Simulation summary

With DFT (r2SCAN), we obtain for Nb3Ta4 in P6/mmm, hexagonal a cell parameter a of 5.213 Å, a lattice constant c of 5.485 Å, a crystallographic density Dx of 12.89 g cm⁻³, a mean NN distance of 2.713 Å and an average distance from Nb to its 4 nearest neighbors of 2.607 Å.

Calculations on the (110) ZrNH surface in F-43m, cubic (5.3 Å thin film) with HISS yield an electron affinity of 2.96 eV.

With rVV10, we obtain for the Na(In) defect in Bi2Te3-type In2Te3 (substitution level 1/14) a ΔE_sub of -0.09 eV.

With DFT-PBEsol, we obtain for the neutral C(N) defect (site 1 of 2) in Al2Zr8C3N3 in P-3m1, trigonal (vs. pure elements, 48 atoms/cell) a defect formation energy of 1.75 eV.

Calculations on the neutral V(Sr) defect in GaCuSrN in P4/nmm, tetragonal (vs. pure elements, 32 atoms/cell) with DFT-PBEsol yield a defect formation energy of 4.30 eV.

With DFT (r2SCAN), we obtain for Au substituting for Cr in L12 CrPt3 in Pm-3m (1 in 8) an electronic density of states near the Fermi level (within about 0.4 eV) of 1.092 states/eV per atom, a spin polarisation in the vicinity of the Fermi level of 42.94 %, a net μ_spin per cell of 20.52 μB and a largest local magnetic moment (spin contribution) of 3.216 μB.

With DFT (r2SCAN), we obtain for Al5AsSb4 in I-4, tetragonal a cell parameter a of 9.601 Å and a lattice constant c of 6.076 Å.

Calculations on a sheet of TaMoReSe6 with DFT-PBEsol yield an electron affinity of 4.05 eV.

With optB88-vdW, we obtain for the (100) Nb3Ge2 surface in P4/mbm, tetragonal (10.2 Å thin film) (remark: doubtful: it includes the strain energy of another functional's geometry) a γ_surf of 2.08 J m-2.

Calculations on the (010) SnZnSc surface in Pnma, orthorhombic (8.6 Å thin film) with DFT-PBEsol yield an electronic density of states near the Fermi level (within about 0.2 eV) of 0.663 states/eV per atom.

With HSE12, we obtain for Zn5Cd3Se4Te4 in R3m, rhombohedral a calculated widest gap in the density of states around EF of 1.200 eV and a calculated energy of the lowest unoccupied state relative to the highest occupied state of 1.200 eV.

Calculations on the Ni(Cu) defect (site 1 of 4) in Sn3Cu10 in P63/m, hexagonal (substitution level 1/20) with DFT-PBEsol (remark: doubtful) yield a ΔE_sub of -0.07 eV.

With r2SCAN+rVV10, we obtain for the (10-10) NiSrO3 surface in P63mc, hexagonal (9.3 Å thin film) a γ_surf of 0.89 J m-2.

With r2SCAN+D3(BJ)+SOC, we obtain for SnHg3Se4 in Pmn21 a calculated VBM–CBM gap of 0.81 eV.

With hybrid DFT (HSE06), we obtain for Ca2Ti2S3O3 in Fmm2 (remark: doubtful: the cell and its end members may not have kept one structure) an enthalpy of mixing ΔH_mix from the I4/mcm end members CaTiO3 and CaTiS3 of 24.78 meV/atom.

With LDA+SOC, we obtain for MoUC2 in Pnma, orthorhombic an electronic density of states near the Fermi level (within about 0.4 eV) of 0.995 states/eV per atom.